DFT results

compound	symmetry	system	theory	workfunction [eV]
MgRhPdZn	F-43m	(110) facet, slab thickness = 8.6 Å	HSE06	4.31